Simulation summary

## monoclinic ordered WS1.75Se0.25 (Pm, #6), +1% uniaxial strain along [010]
DFT-PBE results
remark: doubtful
mean electron mass: 0.64 m_e

## TiSiO4 (P-6m2), +3% uniaxial strain along [1-100], other dimensions held
HSEsol results
computed smallest direct gap: 5.580 eV